First-principles data

compound & symmetry & case & lab value & theory & result \\
\hline
Ag3Zn4Al4 & P-1 & - & - & r2SCAN+rVV10 & density of states within about 0.4 eV of the Fermi level 0.286 states/eV per atom \\
NiAs-type AlP & P63/mmc & - & AlP (cubic, F-43m): density 2.4 g/cm³ (300 K) & r2SCAN meta-GGA & lattice constant a 3.594 Å; lattice constant c 5.698 Å; density 3.021 g/cm³; mean distance to the nearest neighbour 2.517 Å; shortest distance between two atoms 2.517 Å \\
ThNiAl(10-10) surface & No. 189 & film thickness 6.0 Å & - & rVV10 & calculated band gap 0.00 eV \\
WP2 & C2/m & (010) surface, 4.7 Å film & - & HSE06 hybrid DFT & work function 5.01 eV \\